Computed values

We ran HSE06, of the electrons alone, at long wavelengths on beta-SbO2 in C2/c and found that its birefringence magnitude is 0.155 and its RI is 2.125. In experiments on SbO2 (cervantite, Pna21), the refractive index is 2 (at 589 nm). When Tl3InCl4 in R-3m is calculated with r²SCAN, of the electrons alone, the birefringence magnitude is 0.003 and the RI is 2.340. We ran HSE06, of the electrons alone, at long wavelengths on calcite CaCO3 in R-3c and found that its birefringence magnitude is 0.159 and its RI is 1.587. In the lab, CaCO3 (R-3c) shows a size of the birefringence of 0.17 (calcite, at 589 nm) and a refractive index of 1.59 (293 K, average value). We ran r²SCAN, of the electrons alone, at long wavelengths on PbICl in C2/m and found that its birefringence magnitude is 0.324 and its RI is 2.472. We ran r²SCAN, of the electrons alone, at long wavelengths on NbMoO5Cl in Pm and found that its birefringence magnitude is 0.172 and its RI is 2.088. When La2O2(SO4) in C2/c is calculated with r²SCAN, of the electrons alone, at long wavelengths, the birefringence magnitude is 0.073 and the RI is 1.896. When Tl2InTaTe4 in I-42m is calculated with r²SCAN, of the electrons alone, the birefringence magnitude is 0.299 and the RI is 3.156. When K4CdAs2 in R-3m is calculated with r²SCAN, of the electrons alone, at long wavelengths, the birefringence magnitude is 0.414 and the RI is 2.175.